r2SCAN+rVV10 run on clean Co(0001), surface Co atom (bonded to 9 Co; level with the surface's top heavy atom; one of 16 alike) finished: Co-Co bond length (min) = 2.39 Å, upper end of the Co–Co bond-length range = 2.47 Å